Calculated properties

Task: estimate the HISS result for the (1 1 0) surface plane of MnRbFrF6 (F-43m, #216) (9.4 Å slab).
Answer: electron affinity 3.9 eV